Simulation summary

- Cd2SeS (R3m): strained cells' stresses (r²SCAN+rVV10) longitudinal elastic stiffness given to AMSET 78 GPa
- Ge1 In1 O2 (R-3m, rhombohedral): r²SCAN calculated density 6.26 g/cc, ΔE vs. competing phases 277 meV per atom, atomization energy per atom 4.21 eV atom⁻¹, DOS at the Fermi level 0.12 per eV per atom